First-principles data

| Compound | Space group | Case | Theory | Remark | Result |
|---|---|---|---|---|---|
| Ga₄Te₂SeS | - | substitutional Ge on the Ga site (Ge_Ga) (next to 1 Ga, 1 S and 2 Te) in a sheet, 12.5% Ge-doped | PBE | - | computed widest band gap in the vicinity of the Fermi level 0.774 eV; computed HOMO-LUMO gap 0.000 eV |
| Ga₄Ta₃NbO₁₆ | #121 | - | r²SCAN | - | E_form -2.58 eV atom⁻¹ |
| Zr2CS MAX phase | P63/mmc | Si substituting for C, 1 in 8 | LDA | doubtful: it includes the strain energy of another functional's geometry | substitution energy E_sub 2.17 eV |
| PtGe₂ (010) | #58 | 12.4 Å thick | LDA | doubtful: it includes the strain energy of another functional's geometry | specific surface energy 1.38 J/m2 |